ilmenite magnesium titanate / SOGGA / total (electronic + ionic) dielectric constant 18.6 [expt.: static permittivity 17 (ceramic, at 1 MHz)]
Cd4Cu (I4/mmm) / HSE06 (remark: without LO-TO splitting) / highest Γ-point phonon frequency 137 1/cm